DFT results

Crystal & Symmetry & System & Method & Calculated excess of its least direct gap over that gap [eV] & Density-of-states mass of the n side's electrons [mₑ] \\
\hline
ZnInGaAsPS & Cm & donors: 5, acceptors: 5, bias: 0.3 & HSE06 with spin-orbit coupling & 0.00 & 0.15 \\
Mg4InGa3Sb4Se4 & Pm & donors: 5, acceptors: 5, bias: 0.3 & HSE06 with spin-orbit coupling & 0.03 & 0.30 \\